Compound, System, Functional, Remark, Result
aluminum vacancy (V_Al) in the vicinity of the Al2O3/Al0.25Ga0.75N(0001) interface, "0.8 Å into the Al0.25Ga0.75N from interface 1, the Ga face, (0001), of Al0.25Ga0.75N against Al2O3, at a site bonded to 3 N + 1 O, Fermi level at the VBM of Al0.25Ga0.75N, against fcc Al", DFT-r2SCAN, one site in one model; a broken-symmetry spin state; not checked against measurements, ΔHf (q = 0) 9.46 eV
interstitial H near the interface of pseudomorphic Ge on Si(001), "4.1 Å into the Si from interface 1, bonded to 2 Si at charge +1, bonded to 1 Si at charge -1, Fermi level at the VBM of Ge, against H2 molecules", DFT-HSE06, one site in one model; its depth differs with its charge; not checked against measurements, ΔHf (q = +1) 1.82 eV